LAK with a full core hole on r2SCAN geometries predicts that an O atom (neighbours Ga at 1.90 Å (which has 4 O), In at 2.11 Å (5 O), In at 2.22 Å (6 O), Ga at 2.34 Å (6 O)) in amorphous InGaO_x (In/Ga = 1/1) (defect-free quenched configuration #6, spectral broadening 1 eV, measured ZnO peak used as the energy calibration standard) (remark: such values missed their lab check; a learned potential made the glass) has an onset of the O K-edge absorption (where the cross-section reaches 0.25 Mb) of 531.82 eV, a centroid of the O K-edge absorption (over 528 to 548 eV) of 538.42 eV, a peak energy of the O K-edge absorption (1st of 4 peaks) of 533.6 eV, a peak energy of the O K-edge absorption (2nd of 4 peaks) of 537.0 eV, a peak energy of the O K-edge absorption (3rd of 4 peaks) of 540.4 eV and a peak energy of the O K-edge absorption (4th of 4 peaks) of 543.2 eV. LAK with a full core hole on r2SCAN geometries predicts that an O atom (of a hydroxyl; neighbours Zn at 1.98 Å (which has 4 O), In at 2.15 Å (5 O), In at 2.49 Å (6 O); H at 1.020 Å; 1.02 Å from the defect) at interstitial H (charge +1; as a hydroxyl; nearest metals Zn at 2.3 Å, Ga at 2.5 Å, In at 2.6 Å, Zn at 2.8 Å and In at 2.9 Å) in low-density a-InGaZnO4 model with ρ = 5.53 g·cm⁻³ (1 eV broadening, energies calibrated against the measured ZnO peak) (remark: such values missed their lab check; a learned potential made the glass) has an onset of the O K-edge absorption (where the cross-section reaches 0.25 Mb) of 533.27 eV, a centroid of the O K-edge absorption (over 528 to 548 eV) of 539.51 eV, a peak energy of the O K-edge absorption (1st of 3 peaks) of 534.7 eV, a peak energy of the O K-edge absorption (2nd of 3 peaks) of 536.8 eV and a peak energy of the O K-edge absorption (3rd of 3 peaks) of 540.1 eV. LAK with a full core hole on r2SCAN geometries gives an O atom (neighbours Zn at 1.92 Å (which has 4 O), Zn at 2.04 Å (4 O), Ga at 2.08 Å (4 O), In at 2.12 Å (5 O); 2.49 Å from the defect) at an O vacancy (charge 0; the missing O was bonded to 2 Ga and 2 Zn; nearest metals Ga at 1.5 Å, Ga at 1.6 Å, Zn at 2.5 Å, Zn at 2.8 Å and Zn at 3.3 Å) in a-InGaZnO (In:Ga:Zn = 1:1:4) (1 eV broadening, energies calibrated against the measured ZnO peak) (remark: such values missed their lab check; a learned potential made the glass; includes a lasting rearrangement of the glass) an onset of the O K-edge absorption (where the cross-section reaches 0.25 Mb) of 531.38 eV, a centroid of the O K-edge absorption (over 528 to 548 eV) of 538.57 eV, a peak energy of the O K-edge absorption (1st of 2 peaks) of 533.9 eV and a peak energy of the O K-edge absorption (2nd of 2 peaks) of 538.8 eV. r2SCAN with a full core hole predicts that an O atom (neighbours Zn at 1.96 Å (which has 4 O), Zn at 1.98 Å (4 O), Zn at 2.02 Å (4 O), Zn at 2.09 Å (5 O)) in amorphous GaZnO_x (Ga/Zn = 1/1) (defect-free quenched configuration #2, spectral broadening 1 eV, measured ZnO peak used as the energy calibration standard) (remark: such values missed their lab check; a learned potential made the glass) has an onset of the O K-edge absorption (where the cross-section reaches 0.25 Mb) of 532.18 eV, a centroid of the O K-edge absorption (over 528 to 548 eV) of 538.36 eV, a peak energy of the O K-edge absorption (1st of 2 peaks) of 534.0 eV and a peak energy of the O K-edge absorption (2nd of 2 peaks) of 537.8 eV. LAK with a full core hole on r2SCAN geometries predicts that an O atom (neighbours In at 2.07 Å (which has 5 O), In at 2.13 Å (5 O), In at 2.13 Å (5 O), In at 2.22 Å (5 O)) in amorphous InZnO_x (In/Zn = 5/1) (defect-free quenched configuration #7, spectral broadening 1 eV, measured ZnO peak used as the energy calibration standard) (remark: such values missed their lab check; a learned potential made the glass) has an onset of the O K-edge absorption (where the cross-section reaches 0.25 Mb) of 531.82 eV, a centroid of the O K-edge absorption (over 528 to 548 eV) of 538.67 eV, a peak energy of the O K-edge absorption (1st of 3 peaks) of 533.5 eV, a peak energy of the O K-edge absorption (2nd of 3 peaks) of 538.1 eV and a peak energy of the O K-edge absorption (3rd of 3 peaks) of 540.1 eV. LAK with a full core hole on r2SCAN geometries gives an O atom (neighbours Ga at 1.83 Å (which has 4 O), In at 2.12 Å (6 O), In at 2.18 Å (6 O)) in amorphous InGaO_x (In/Ga = 2/1) (defect-free quenched configuration #1, spectral broadening 1 eV, measured ZnO peak used as the energy calibration standard) (remark: such values missed their lab check; a learned potential made the glass) an onset of the O K-edge absorption (where the cross-section reaches 0.25 Mb) of 531.86 eV, a centroid of the O K-edge absorption (over 528 to 548 eV) of 538.28 eV, a peak energy of the O K-edge absorption (1st of 2 peaks) of 533.2 eV and a peak energy of the O K-edge absorption (2nd of 2 peaks) of 536.6 eV. LAK with a full core hole on r2SCAN geometries predicts that an O atom (neighbours Ga at 2.04 Å (which has 5 O), Zn at 2.06 Å (4 O), In at 2.11 Å (4 O), In at 2.26 Å (6 O); 2.77 Å from the defect) at an O vacancy (charge +2; the missing O was bonded to 1 In, 1 Ga and 1 Zn; nearest metals In at 2.3 Å, Zn at 2.7 Å, Zn at 2.7 Å, Ga at 3.2 Å and Ga at 3.4 Å) in a-InGaZnO (In:Ga:Zn = 4:2:3) (1 eV broadening, energies calibrated against the measured ZnO peak) (remark: such values missed their lab check; a learned potential made the glass; includes a lasting rearrangement of the glass) has an onset of the O K-edge absorption (where the cross-section reaches 0.25 Mb) of 530.42 eV, a centroid of the O K-edge absorption (over 528 to 548 eV) of 538.58 eV, a peak energy of the O K-edge absorption (1st of 4 peaks) of 530.7 eV, a peak energy of the O K-edge absorption (2nd of 4 peaks) of 534.4 eV, a peak energy of the O K-edge absorption (3rd of 4 peaks) of 541.2 eV and a peak energy of the O K-edge absorption (4th of 4 peaks) of 544.0 eV. LAK with a full core hole on r2SCAN geometries predicts that an O atom (neighbours Zn at 1.93 Å (which has 5 O), Zn at 1.95 Å (4 O), Ga at 2.05 Å (5 O), In at 2.47 Å (4 O); 3.47 Å from the defect) at an O vacancy (charge 0; the missing O was bonded to 1 In, 1 Ga and 1 Zn; nearest metals Ga at 1.5 Å, In at 1.8 Å, Zn at 2.5 Å, Ga at 3.3 Å and Ga at 3.5 Å) in a-InGaZnO (In:Ga:Zn = 1:4:1) (1 eV broadening, energies calibrated against the measured ZnO peak) (remark: such values missed their lab check; a learned potential made the glass) has an onset of the O K-edge absorption (where the cross-section reaches 0.25 Mb) of 531.78 eV, a centroid of the O K-edge absorption (over 528 to 548 eV) of 538.45 eV, a peak energy of the O K-edge absorption (1st of 3 peaks) of 534.8 eV, a peak energy of the O K-edge absorption (2nd of 3 peaks) of 537.8 eV and a peak energy of the O K-edge absorption (3rd of 3 peaks) of 546.4 eV. r2SCAN with a full core hole predicts that an O atom (neighbours Ga at 1.95 Å (which has 5 O), In at 2.18 Å (6 O), In at 2.18 Å (6 O), In at 2.32 Å (5 O)) in a-InGaZnO (In:Ga:Zn = 2:3:1) (defect-free quenched configuration #4, spectral broadening 1 eV, measured ZnO peak used as the energy calibration standard) (remark: such values missed their lab check; a learned potential made the glass) has an onset of the O K-edge absorption (where the cross-section reaches 0.25 Mb) of 531.85 eV, a centroid of the O K-edge absorption (over 528 to 548 eV) of 538.54 eV, a peak energy of the O K-edge absorption (1st of 3 peaks) of 533.3 eV, a peak energy of the O K-edge absorption (2nd of 3 peaks) of 539.1 eV and a peak energy of the O K-edge absorption (3rd of 3 peaks) of 544.5 eV. LAK with a full core hole on r2SCAN geometries gives an O atom (neighbours Zn at 1.93 Å (which has 4 O), Zn at 2.01 Å (4 O), Zn at 2.03 Å (4 O), Zn at 2.27 Å (4 O)) in amorphous GaZnO_x (Ga/Zn = 1/2) (defect-free quenched configuration #1, spectral broadening 1 eV, measured ZnO peak used as the energy calibration standard) (remark: such values missed their lab check; a learned potential made the glass) an onset of the O K-edge absorption (where the cross-section reaches 0.25 Mb) of 531.58 eV, a centroid of the O K-edge absorption (over 528 to 548 eV) of 538.09 eV, a peak energy of the O K-edge absorption (1st of 2 peaks) of 533.8 eV and a peak energy of the O K-edge absorption (2nd of 2 peaks) of 537.0 eV. LAK with a full core hole on r2SCAN geometries gives the mean spectrum of 8 random O atoms in amorphous InZnO_x (In/Zn = 1/3) (defect-free quenched configuration #6, spectral broadening 1 eV, measured ZnO peak used as the energy calibration standard) (remark: such values missed their lab check; a learned potential made the glass) an onset of the O K-edge absorption (where the cross-section reaches 0.25 Mb) of 531.68 eV, a centroid of the O K-edge absorption (over 528 to 548 eV) of 538.32 eV and a peak energy of the O K-edge absorption (the only peak) of 534.0 eV. r2SCAN with a full core hole gives an O atom (neighbours Ga at 1.83 Å (which has 4 O), Ga at 1.85 Å (4 O), In at 2.09 Å (6 O); 3.5 Å from the defect) at an O vacancy (charge +2; the missing O was bonded to 1 In and 2 Ga; nearest metals In at 2.4 Å, Ga at 2.5 Å, Ga at 2.6 Å, Ga at 2.8 Å and Ga at 3.2 Å) in amorphous InGaO_x (In/Ga = 1/2) (1 eV broadening, energies calibrated against the measured ZnO peak) (remark: such values missed their lab check; a learned potential made the glass; includes a lasting rearrangement of the glass) an onset of the O K-edge absorption (where the cross-section reaches 0.25 Mb) of 532.74 eV, a centroid of the O K-edge absorption (over 528 to 548 eV) of 538.90 eV, a peak energy of the O K-edge absorption (1st of 3 peaks) of 535.0 eV, a peak energy of the O K-edge absorption (2nd of 3 peaks) of 538.8 eV and a peak energy of the O K-edge absorption (3rd of 3 peaks) of 544.8 eV. LAK with a full core hole on r2SCAN geometries predicts that an O atom (neighbours Ga at 1.84 Å (which has 4 O), Zn at 2.14 Å (6 O), In at 2.27 Å (5 O), In at 2.31 Å (6 O); 3.29 Å from the defect) at an O vacancy (charge +2; the missing O was bonded to 2 In, 1 Ga and 1 Zn; nearest metals Zn at 2.5 Å, In at 2.8 Å, Ga at 2.8 Å, In at 3.3 Å and In at 3.5 Å) in a-InGaZnO (In:Ga:Zn = 3:2:1) (1 eV broadening, energies calibrated against the measured ZnO peak) (remark: such values missed their lab check; a learned potential made the glass; includes a lasting rearrangement of the glass) has an onset of the O K-edge absorption (where the cross-section reaches 0.25 Mb) of 531.14 eV, a centroid of the O K-edge absorption (over 528 to 548 eV) of 538.57 eV, a peak energy of the O K-edge absorption (1st of 3 peaks) of 532.5 eV, a peak energy of the O K-edge absorption (2nd of 3 peaks) of 537.7 eV and a peak energy of the O K-edge absorption (3rd of 3 peaks) of 540.3 eV. r2SCAN with a full core hole predicts that an O atom (neighbours Zn at 1.81 Å (which has 3 O), Zn at 1.85 Å (4 O), Zn at 1.94 Å (4 O)) in a-InGaZnO (In:Ga:Zn = 2:1:3) (defect-free quenched configuration #5, spectral broadening 1 eV, measured ZnO peak used as the energy calibration standard) (remark: such values missed their lab check; a learned potential made the glass) has an onset of the O K-edge absorption (where the cross-section reaches 0.25 Mb) of 531.91 eV, a centroid of the O K-edge absorption (over 528 to 548 eV) of 539.04 eV, a peak energy of the O K-edge absorption (1st of 3 peaks) of 533.4 eV, a peak energy of the O K-edge absorption (2nd of 3 peaks) of 535.7 eV and a peak energy of the O K-edge absorption (3rd of 3 peaks) of 545.6 eV. r2SCAN with half a core hole predicts that an O atom (of a hydroxyl; neighbours Ga at 1.84 Å (which has 4 O), Zn at 2.00 Å (4 O); H at 0.973 Å; 0.97 Å from the defect) at interstitial H (charge +1; as a hydroxyl; nearest metals Ga at 2.5 Å, Zn at 2.6 Å, Ga at 3.2 Å, Zn at 3.3 Å and Ga at 3.3 Å) in amorphous GaZnO_x (Ga/Zn = 2/1) (1 eV broadening, energies calibrated against the measured ZnO peak) (remark: such values missed their lab check; a learned potential made the glass; includes a lasting rearrangement of the glass) has an onset of the O K-edge absorption (where the cross-section reaches 0.25 Mb) of 534.16 eV, a centroid of the O K-edge absorption (over 528 to 548 eV) of 540.32 eV and a peak energy of the O K-edge absorption (the only peak) of 539.0 eV. r2SCAN with half a core hole gives an O atom (of a hydroxyl; neighbours Zn at 2.07 Å (which has 4 O), In at 2.27 Å (6 O), In at 2.37 Å (6 O); H at 0.970 Å; 0.97 Å from the defect) at interstitial H (charge +1; as a hydroxyl; nearest metals Zn at 2.4 Å, In at 2.7 Å, In at 2.7 Å, In at 2.8 Å and Zn at 2.9 Å) in a-InGaZnO (In:Ga:Zn = 2:1:2) (1 eV broadening, energies calibrated against the measured ZnO peak) (remark: such values missed their lab check; a learned potential made the glass) an onset of the O K-edge absorption (where the cross-section reaches 0.25 Mb) of 533.69 eV, a centroid of the O K-edge absorption (over 528 to 548 eV) of 539.46 eV, a peak energy of the O K-edge absorption (1st of 2 peaks) of 537.0 eV and a peak energy of the O K-edge absorption (2nd of 2 peaks) of 539.6 eV. LAK with a full core hole on r2SCAN geometries predicts that an O atom (neighbours Ga at 1.84 Å (which has 4 O), Ga at 1.85 Å (4 O), Zn at 2.10 Å (4 O)) in amorphous GaZnO_x (Ga/Zn = 5/1) (defect-free quenched configuration #2, spectral broadening 1 eV, measured ZnO peak used as the energy calibration standard) (remark: such values missed their lab check; a learned potential made the glass) has an onset of the O K-edge absorption (where the cross-section reaches 0.25 Mb) of 532.59 eV, a centroid of the O K-edge absorption (over 528 to 548 eV) of 538.59 eV, a peak energy of the O K-edge absorption (1st of 3 peaks) of 534.3 eV, a peak energy of the O K-edge absorption (2nd of 3 peaks) of 536.8 eV and a peak energy of the O K-edge absorption (3rd of 3 peaks) of 543.5 eV. LAK with a full core hole on r2SCAN geometries predicts that an O atom (neighbours In at 2.14 Å (which has 5 O), In at 2.17 Å (6 O), In at 2.26 Å (6 O), In at 2.40 Å (6 O)) in amorphous InGaO_x (In/Ga = 3/1) (defect-free quenched configuration #4, spectral broadening 1 eV, measured ZnO peak used as the energy calibration standard) (remark: such values missed their lab check; a learned potential made the glass) has an onset of the O K-edge absorption (where the cross-section reaches 0.25 Mb) of 531.57 eV, a centroid of the O K-edge absorption (over 528 to 548 eV) of 537.93 eV, a peak energy of the O K-edge absorption (1st of 2 peaks) of 533.3 eV and a peak energy of the O K-edge absorption (2nd of 2 peaks) of 537.1 eV. r2SCAN with half a core hole gives an O atom (neighbours Zn at 1.92 Å (which has 4 O), Zn at 2.13 Å (5 O), In at 2.19 Å (6 O), In at 2.24 Å (5 O)) in amorphous InZnO_x (In/Zn = 1/2) (defect-free quenched configuration #4, spectral broadening 1 eV, measured ZnO peak used as the energy calibration standard) (remark: such values missed their lab check; a learned potential made the glass) an onset of the O K-edge absorption (where the cross-section reaches 0.25 Mb) of 531.46 eV, a centroid of the O K-edge absorption (over 528 to 548 eV) of 538.55 eV, a peak energy of the O K-edge absorption (1st of 4 peaks) of 534.4 eV, a peak energy of the O K-edge absorption (2nd of 4 peaks) of 538.6 eV, a peak energy of the O K-edge absorption (3rd of 4 peaks) of 541.0 eV and a peak energy of the O K-edge absorption (4th of 4 peaks) of 546.9 eV. r2SCAN with a full core hole predicts that the mean spectrum of 8 random O atoms in a-InGaZnO (In:Ga:Zn = 4:1:1) (defect-free quenched configuration #7, spectral broadening 1 eV, measured ZnO peak used as the energy calibration standard) (remark: such values missed their lab check; a learned potential made the glass) has an onset of the O K-edge absorption (where the cross-section reaches 0.25 Mb) of 531.59 eV, a centroid of the O K-edge absorption (over 528 to 548 eV) of 538.28 eV, a peak energy of the O K-edge absorption (1st of 2 peaks) of 533.7 eV and a peak energy of the O K-edge absorption (2nd of 2 peaks) of 537.9 eV. r2SCAN with a full core hole gives an O atom (neighbours Ga at 1.95 Å (which has 5 O), Ga at 2.05 Å (5 O), In at 2.19 Å (5 O), In at 2.29 Å (6 O)) in a-InGaZnO (In:Ga:Zn = 2:2:1) (defect-free quenched configuration #7, spectral broadening 1 eV, measured ZnO peak used as the energy calibration standard) (remark: such values missed their lab check; a learned potential made the glass) an onset of the O K-edge absorption (where the cross-section reaches 0.25 Mb) of 532.21 eV, a centroid of the O K-edge absorption (over 528 to 548 eV) of 538.67 eV, a peak energy of the O K-edge absorption (1st of 3 peaks) of 534.7 eV, a peak energy of the O K-edge absorption (2nd of 3 peaks) of 538.0 eV and a peak energy of the O K-edge absorption (3rd of 3 peaks) of 542.1 eV. r2SCAN with half a core hole predicts that an O atom (neighbours Ga at 1.83 Å (which has 4 O), Ga at 1.86 Å (4 O), In at 2.14 Å (6 O)) in amorphous In-Ga-Zn oxide (In:Ga:Zn = 1:2:1) (defect-free, quenched sample 6, 1 eV broadening, energy scale calibrated to ZnO's measured peak) (remark: such values missed their lab check; a learned potential made the glass) has an onset of the O K-edge absorption (where the cross-section reaches 0.25 Mb) of 532.39 eV, a centroid of the O K-edge absorption (over 528 to 548 eV) of 539.21 eV, a peak energy of the O K-edge absorption (1st of 2 peaks) of 538.0 eV and a peak energy of the O K-edge absorption (2nd of 2 peaks) of 539.8 eV. LAK with a full core hole on r2SCAN geometries gives an O atom (of a hydroxyl; neighbours Zn at 1.95 Å (which has 5 O), In at 2.10 Å (6 O); H at 0.983 Å; 0.98 Å from the defect) at interstitial H (charge +1; as a hydroxyl; nearest metals Zn at 2.3 Å, In at 2.6 Å, Ga at 2.8 Å, Zn at 2.9 Å and Ga at 2.9 Å) in a-InGaZnO (In:Ga:Zn = 1:3:2) (1 eV broadening, energies calibrated against the measured ZnO peak) (remark: such values missed their lab check; a learned potential made the glass; includes a lasting rearrangement of the glass) an onset of the O K-edge absorption (where the cross-section reaches 0.25 Mb) of 533.54 eV, a centroid of the O K-edge absorption (over 528 to 548 eV) of 539.40 eV and a peak energy of the O K-edge absorption (the only peak) of 538.9 eV. r2SCAN with a full core hole predicts that an O atom (neighbours In at 2.08 Å (which has 5 O), In at 2.08 Å (5 O), In at 2.18 Å (6 O)) in amorphous InZnO_x (In/Zn = 2/1) (defect-free quenched configuration #4, spectral broadening 1 eV, measured ZnO peak used as the energy calibration standard) (remark: such values missed their lab check; a learned potential made the glass) has an onset of the O K-edge absorption (where the cross-section reaches 0.25 Mb) of 531.21 eV, a centroid of the O K-edge absorption (over 528 to 548 eV) of 538.37 eV, a peak energy of the O K-edge absorption (1st of 2 peaks) of 532.9 eV and a peak energy of the O K-edge absorption (2nd of 2 peaks) of 537.2 eV.